Computed values

## MoPt2Zn (P4/mmm), at the lattice parameters of MoRh2Zn
vdW-DF-cx results
lowest optical phonon at the zone centre (negative if imaginary): 109.5 cm⁻¹